Simulation summary

HSE gives orthorhombic AgTaO3 an n-type Fermi surface complexity factor Nv*K* from HSE06 of 3, an effective mass m* of electrons along the axis of smallest mass from the HSE06 hybrid functional of 0.34 m_0, a HSE06 electron effective mass along the heaviest direction of 2.50 m_0, a minimum vertical separation between the two lowest conduction bands near the CBM (HSE06) of 0.01 eV, an assured electron Fermi-surface complexity factor Nv*K* at the HSE06 level of 2.3 and an assured m*_DOS,e (HSE06) of 0.90 m_0.

HSE gives zircon-type CaCrO4 an n-type Fermi surface complexity factor Nv*K* from HSE06 of 0.9, an effective mass m* of electrons along the axis of smallest mass from the HSE06 hybrid functional of 1.29 m_0, a HSE06 electron effective mass along the heaviest direction of 1.43 m_0, a minimum vertical separation between the two lowest conduction bands near the CBM (HSE06) of 0.38 eV, an assured electron Fermi-surface complexity factor Nv*K* at the HSE06 level of 0.9 and an assured m*_DOS,e (HSE06) of 1.32 m_0.

HSE predicts that Ba3Hf2O7 in I4/mmm has an n-type Fermi surface complexity factor Nv*K* from HSE06 of 2, an effective mass m* of electrons along the axis of smallest mass from the HSE06 hybrid functional of 0.42 m_0, a HSE06 electron effective mass along the heaviest direction of 8.17 m_0, a minimum vertical separation between the two lowest conduction bands near the CBM (HSE06) of 0.04 eV, an assured electron Fermi-surface complexity factor Nv*K* at the HSE06 level of 2 and an assured m*_DOS,e (HSE06) of 0.99 m_0.

HSE gives CaGa2Sb2O7 in R32 an n-type Fermi surface complexity factor Nv*K* from HSE06 of 7.3, an effective mass m* of electrons along the axis of smallest mass from the HSE06 hybrid functional of 0.60 m_0, a minimum vertical separation between the two lowest conduction bands near the CBM (HSE06) of 1.23 eV, an assured electron Fermi-surface complexity factor Nv*K* at the HSE06 level of 7.3, an assured m*_DOS,e (HSE06) of 3.40 m_0 and a smallest HSE06 direct gap between the first and second conduction bands near the band edge (up to 5 eV) of 1.23 eV.

HSE gives CaZr4O9 in C2/m an n-type Fermi surface complexity factor Nv*K* from HSE06 of 1.8, an effective mass m* of electrons along the axis of smallest mass from the HSE06 hybrid functional of 0.55 m_0, a minimum vertical separation between the two lowest conduction bands near the CBM (HSE06) of 2.3 eV, an assured electron Fermi-surface complexity factor Nv*K* at the HSE06 level of 1.8, an assured m*_DOS,e (HSE06) of 1.94 m_0 and a smallest HSE06 direct gap between the first and second conduction bands near the band edge (up to 5 eV) of 2.30 eV.

HSE gives CaCN2 in R-3m an n-type Fermi surface complexity factor Nv*K* from HSE06 of 1.1, an effective mass m* of electrons along the axis of smallest mass from the HSE06 hybrid functional of 0.50 m_0, a HSE06 electron effective mass along the heaviest direction of 1.00 m_0, a minimum vertical separation between the two lowest conduction bands near the CBM (HSE06) of 2.7 eV, an assured electron Fermi-surface complexity factor Nv*K* at the HSE06 level of 1.1 and an assured m*_DOS,e (HSE06) of 0.62 m_0.

HSE predicts that cubic SrSnO3 has an n-type Fermi surface complexity factor Nv*K* from HSE06 of 1, an effective mass m* of electrons along the axis of smallest mass from the HSE06 hybrid functional of 0.24 m_0, a HSE06 electron effective mass along the heaviest direction of 0.24 m_0, an assured electron Fermi-surface complexity factor Nv*K* at the HSE06 level of 1, an assured m*_DOS,e (HSE06) of 0.23 m_0 and a smallest HSE06 direct gap between the first and second conduction bands near the band edge (up to 5 eV) of 3.66 eV.

HSE predicts that trirutile ZnSb2O6 has an n-type Fermi surface complexity factor Nv*K* from HSE06 of 1, an effective mass m* of electrons along the axis of smallest mass from the HSE06 hybrid functional of 0.23 m_0, a HSE06 electron effective mass along the heaviest direction of 0.28 m_0, a minimum vertical separation between the two lowest conduction bands near the CBM (HSE06) of 2.47 eV, an assured electron Fermi-surface complexity factor Nv*K* at the HSE06 level of 1 and an assured m*_DOS,e (HSE06) of 0.26 m_0.